r²SCAN predicts that RbK5O3 in I-4m2 has a formation energy of -1.11 eV atom⁻¹.
r²SCAN gives Rb$_{3}$Y$_{2}$CrO$_{6}$ in C2/m, #12 a calculated minimum direct band gap of 2.79 eV.